Within DFT-r2SCAN, a (0001)-oriented film of Au2In3 intermetallic (approx. thickness 13 Å, Pd instead of the outermost In) is found to have a mean density of states in a window of roughly ±0.2 eV centred on EF of 0.336 states/eV per atom.
A (001) slab of copper platinum antimonide (CuPtSb) (space group Cmce, no. 64) (t_film = 6.4 Å) was studied in DFT-r2SCAN, where its mean density of states in a window of roughly ±0.2 eV centred on EF equals 0.450 states/eV per atom.
Within DFT-PBEsol, a (110) slab of Ta3Mo intermetallic (space group Fm-3m, no. 225) (t_film = 4.6 Å) is found to have a mean density of states in a window of roughly ±0.2 eV centred on EF of 1.385 states/eV per atom.
Within WC, a (10-10) slab of scandium palladium aluminum silicide (Sc3PdAl3Si2) (space group P-62m, no. 189) (t_film = 22.8 Å) is found to have a mean density of states in a window of roughly ±0.2 eV centred on EF of 0.387 states/eV per atom.
A (100) slab of La2Ni2Au intermetallic (space group Cmmm, no. 65) (t_film = 7.8 Å) was studied in DFT-r2SCAN, where its mean density of states in a window of roughly ±0.2 eV centred on EF equals 0.758 states/eV per atom.
A (11-20) slab of Mg4RhAu2Ag intermetallic (space group R-3m, no. 166) (t_film = 9.1 Å) was studied in DFT-r2SCAN (remark: doubtful), where its mean density of states in a window of roughly ±0.2 eV centred on EF equals 0.435 states/eV per atom.
The (100) surface of Ni2Si (space group P4/nmm) (5.1 Å film) was studied in DFT-PBEsol, where its mean density of states in a window of roughly ±0.2 eV centred on EF equals 0.487 states/eV per atom.
titanium chromium carbide (Ti2Cr2C3) (space group C2/m, no. 12) was studied in DFT-r2SCAN, where its mean density of states in a window of roughly ±0.2 eV centred on EF equals 0.635 states/eV per atom.
Within r2SCAN+SOC, the (100) surface of TaTi2Si3 (space group P2/m) (8.4 Å film) is found to have a mean density of states in a window of roughly ±0.2 eV centred on EF of 0.692 states/eV per atom.
CoIn2 intermetallic (space group I4/mcm, no. 140) was studied in DFT (LDA), where its mean density of states in a window of roughly ±0.2 eV centred on EF equals 0.740 states/eV per atom.
A (10-10) slab of FePt2 intermetallic (space group P-62m, no. 189) (t_film = 12.7 Å) was studied in r2SCAN+rVV10, where its mean density of states in a window of roughly ±0.2 eV centred on EF equals 0.647 states/eV per atom, its electron spin polarization in an energy window around EF equals -54.46 % and its maximum local spin moment equals 3.474 Bohr magnetons.
Within DFT-PBEsol, a (100) slab of TaRuCu2 intermetallic (space group I4/mmm, no. 139) (t_film = 7.3 Å) is found to have a mean density of states in a window of roughly ±0.2 eV centred on EF of 0.595 states/eV per atom.
A (100) slab of Ca2MgPt2 intermetallic (space group Immm, no. 71) (t_film = 4.3 Å) was studied in DFT-HSE06 (remark: doubtful), where its mean density of states in a window of roughly ±0.2 eV centred on EF equals 0.416 states/eV per atom.
A (10-10) slab of Mg4Pd2Ag3 intermetallic (space group P-3m1, no. 164) (t_film = 11.7 Å) was studied in DFT-HSE06, where its mean density of states in a window of roughly ±0.2 eV centred on EF equals 0.330 states/eV per atom.
Within N12, a (001) slab of niobium vanadium silicide (NbVSi) (space group Pnma, no. 62) (t_film = 11.8 Å) is found to have a mean density of states in a window of roughly ±0.2 eV centred on EF of 0.680 states/eV per atom.
A (100) slab of La2Sc2Ge2N (space group I4/mmm, no. 139) (t_film = 8.7 Å) was studied in DFT-r2SCAN, where its mean density of states in a window of roughly ±0.2 eV centred on EF equals 0.568 states/eV per atom.
Within DFT (LDA), a (110) slab of InBi intermetallic (space group I4/m, no. 87) (t_film = 8.5 Å) (remark: doubtful) is found to have a mean density of states in a window of roughly ±0.2 eV centred on EF of 0.610 states/eV per atom.
The (10-10) surface of Ni2Sn (space group P63/mmc) (11.0 Å film) was studied in DFT-PBEsol, where its mean density of states in a window of roughly ±0.2 eV centred on EF equals 0.716 states/eV per atom.
Within DFT-r2SCAN, a (110) slab of Ta2Nb5 intermetallic (space group I4/mmm, no. 139) (t_film = 4.6 Å) is found to have a mean density of states in a window of roughly ±0.2 eV centred on EF of 1.362 states/eV per atom.
Within DFT-r2SCAN, La2Rh (space group R-3m) is found to have a mean density of states in a window of roughly ±0.2 eV centred on EF of 1.044 states/eV per atom and a ⟨vF⟩ of 3.598 10⁵ m/s.
Within DFT-r2SCAN, a (100) slab of Co7Cu intermetallic (space group Imm2, no. 44) (t_film = 6.1 Å) is found to have a mean density of states in a window of roughly ±0.2 eV centred on EF of 0.776 states/eV per atom, an electron spin polarization in an energy window around EF of -62.78 % and a maximum local spin moment of 2.119 Bohr magnetons.
ZrTi2C3 (space group I4/mmm) was studied in DFT-PBEsol, where its mean density of states in a window of roughly ±0.2 eV centred on EF equals 0.142 states/eV per atom.
Within HISS, a (010) slab of lanthanum platinum germanide (La3Pt3Ge) (space group P-1, no. 2) (t_film = 10.9 Å) is found to have a mean density of states in a window of roughly ±0.2 eV centred on EF of 0.581 states/eV per atom.
manganese niobium sulfide (MnNb2S6) (space group C2/m, no. 12) was studied in DFT (LDA) (remark: not the ground state), where its mean density of states in a window of roughly ±0.2 eV centred on EF equals 0.351 states/eV per atom, its electron spin polarization in an energy window around EF equals -52.22 % and its maximum local spin moment equals 3.018 Bohr magnetons.